First-principles data

r2SCAN+rVV10 gives the (10-11) facet of rhombohedral Si2O3CN2 (No. 155) a surface formation energy of 0.59 J m⁻².

r2SCANh predicts that ilmenite-type lithium niobate (No. 148) has a theoretical electronic band gap of 5.33 eV. Experiment gives LiNbO3 (R3c) an optical gap of 3.78 eV (single crystal, indirect, non-reduced crystal, optical absorption).

derived from AMSET without the carriers' screening of phonons (r2SCAN's bands fitted to HSE06's, with spin-orbit coupling), and from the phonons' Boltzmann equation (r2SCAN+rVV10) predicts that pyrite-type CdSe2 (Pa-3) (temperature: 300) has a figure of merit zT at 600 K and optimal electron doping, with κl scaled from its 300 K value of 0.76.

DFT-r2SCAN gives orthorhombic Zn3Tl2Se4 (No. 26) a magnetic moment of 0.00 μ_B/atom.

r2SCAN+U gives hexagonal Mn4Sr3BaO12 (No. 187) a maximum local magnetic moment of 2.54 μB, a Js of 0.00 T and an energy by which FM order is favored over the best competing order of -67 meV per magnetic atom.

r2SCAN+rVV10 predicts that the (0001) facet of trigonal PoTe (No. 164) has a surface formation energy of 0.18 J m⁻².

DFT-HSE06 predicts that GdAlNb2O6 (C2/m) has a theoretical smallest valence-to-conduction band separation at the same k-point of 2.51 eV and a theoretical E_gap with SO coupling of 2.28 eV.

DFT-r2SCAN gives tetragonal Zn2NdSi2 (No. 139) a modulus of elasticity in shear of 33 GPa and a Young's modulus of 88 GPa.

r2SCAN+rVV10 gives orthorhombic SrLi2SiTe2Se2 (No. 42) a formation enthalpy of -1.18 eV per atom.

DFT-r2SCAN gives the (201) surface of Ti2V2C3 (Cmmm) a vacuum work function of 4.18 eV.

DFT-r2SCAN predicts that the (0001) facet of hexagonal PbBa2 (No. 194) has a surface formation energy of 0.51 J m⁻².

Boltzmann equation in r2SCAN gives Mg2GeSe4 (Pnma) a coherence fraction κC/(κP + κC) at 300 K from r2SCAN BTE calculations of 9.00 %, an anisotropy factor κ_lat(max)/κ_lat(min) at T = 300 K from the BTE with the r2SCAN meta-GGA of 1.97, a smallest principal value of the lattice thermal conductivity tensor at 300 K from the Boltzmann transport equation with r²SCAN of 1.90 W/(m·K), a mean relative phonon linewidth at 300 K (BTE, r2SCAN) of 2.40 % and a lattice thermal conductivity (κxx + κyy + κzz)/3 at 300 K (r2SCAN, BTE) of 2.75 W/(m·K).

DFT-r2SCAN gives monoclinic BeFe2TiSi2 (No. 12) a ρ of 5.34 g/cm³, an energy relative to competing phases of 210 meV/atom, a cohesive energy of 4.77 eV per atom and a DOS at the Fermi level of 0.33 per eV per atom.

Boltzmann equation in PET-MAD, on a structure that the potential relaxed and DFT didn't predicts that PbGaAlO4 (Cc) (temperature: 300) has a κC/(κP + κC) at 300 K (phonon BTE, ML potential) of 26.10 %, a four-phonon scattering fraction for heat-carrying phonons at 300 K (BTE, MLIP) of 18.0 %, a Λ50 at 300 K (phonon BTE, MLIP) of 3.5 nm, an a-axis lattice thermal conductivity at 300 K (BTE, machine-learned potential) of 1.23 W/(m·K), a b-axis lattice thermal conductivity at 300 K (machine-learned interatomic potential, phonon BTE) of 1.43 W/(m·K) and a c-axis lattice thermal conductivity at 300 K from the Boltzmann transport equation with a machine-learned potential of 0.99 W/(m·K).

r2SCAN+rVV10 predicts that tetragonal LuS2 (No. 129) has a ρ of 7.12 g/cm³, an energy relative to competing phases of 87 meV/atom, a cohesive energy of 5.42 eV per atom and a DOS at the Fermi level of 0.13 per eV per atom.

DFT-r2SCAN gives inverse Heusler AlCoFe2 a formation enthalpy of -0.22 eV per atom.

r2SCAN+rVV10 gives rhombohedral WTaZnN3 (No. 160) a magnetic moment of 0.00 μ_B/atom.

DFT-r2SCAN predicts that hexagonal AlMg2ScB8 (No. 191) has a magnetic moment of 0.00 μ_B/atom.

DFT-r2SCAN gives LaZn3Si (I4mm) (spin-orbit: if heavy) a phonon-limited resistivity at 300 K along the most conductive direction (r2SCAN, with any spin-orbit correction) of 19.50 μΩ-cm, a ratio of worst-direction to best-direction resistivity in r2SCAN, after any SOC correction of 2.24, a Ziman resistivity ρe-ph at T = 77 K (r²SCAN plus SOC correction, if any) of 4.12 μΩ-cm, a relative increase in electron-phonon resistivity with temperature at 300 K in r²SCAN (spin-orbit correction included, if any) of 0.359 % per K, a r2SCAN Drude scattering time τ of electrons at 300 K, including any SOC correction of 13.2 fs and a plasma frequency ωp (r²SCAN, with any spin-orbit correction) of 3.94 eV.

DFT-r2SCAN predicts that the (1-10) facet of triclinic Cs3As4OCl6F7 (No. 1) has a surface formation energy of 0.08 J m⁻².

DFT-HSE06 gives orthorhombic AlCaBS4 (No. 40) a theoretical electronic band gap of 4.07 eV.

DFT-HSE06 predicts that orthorhombic SnZrO4 (No. 65) has a theoretical smallest valence-to-conduction band separation at the same k-point of 3.96 eV, a theoretical E_gap with SO coupling of 3.96 eV, a ρ of 6.10 g/cm³ and an energy relative to competing phases of 35 meV/atom.

DFT-r2SCAN gives rhombohedral HfLaN2 (No. 166) a mean atomic volume of 14.3 Å³/atom.

DFT-r2SCAN gives monoclinic CuCs3SiTe4 (No. 8) a formation enthalpy of -0.81 eV per atom.